{"formula": "ion-pair production in the gas phase (e + Co(CO)3(NO) → Co(CO)3⁺ + NO⁻ + e)", "xc": "r2SCAN-D4//ωB97X-D3(BJ)", "remark": "not checked against measurements", "thermochemical onset at 0 K [eV]": 10.14}
{"formula": "clean Ru(0001) surface", "case": "O atom (in C4CrO4; bonded to C, and to Ru of the surface; O-C 1.22 Å, O-surface Ru 2.19 Å) of reacted Cr(CO)6 (split into C4CrO4 (on Ru) and 2 × CO (on Ru)), adsorbed at an areal density of 0.99/nm²", "xc": "RPBE ΔSCF on r2SCAN+rVV10 geometries", "remark": "its lab check passed, but had no case like this; other products may be lower", "O 1s binding energy (referenced to the Fermi level, calibrated to one measured line) [eV]": 530.90}
{"formula": "AlH3* on Al/Rh-terminated RhAl(110)", "xc": "RPBE//rev-vdW-DF2", "remark": "the same calculation in rev-vdW-DF2 missed its lab check on binding energies", "harmonic Gibbs free energy of adsorption at 10 Pa and 200 °C [eV]": -1.61, "harmonic Gibbs free energy of adsorption at 10 Pa and 300 °C [eV]": -1.38, "harmonic Gibbs free energy of adsorption at 10 Pa and 400 °C [eV]": -1.16}
{"formula": "near-interface interstitial H atom in the Al2O3-on-Al0.25Ga0.75N(0001) stack", "case": "Ga-face (0001) Al0.25Ga0.75N against a-Al2O3, interface 1, 1.2 Å into the amorphous side, neighbours 1 O (charge +1) or 1 Al (charge -1)", "xc": "HSE", "remark": "one site in one model; a metastable level; the H stays a proton, with its electrons on the stack's own atoms; its depth differs with its charge; this method missed its lab check; includes rebonding", "vertical trap level above E_V of Al0.25Ga0.75N, charge state -1 → 0 [eV]": 0.24, "Franck-Condon shift in the final state of the -1 → 0 charge transition [eV]": 2.61, "configuration-coordinate difference ΔQ between the 0 and -1 charge states [amu^½ Å]": 6.3}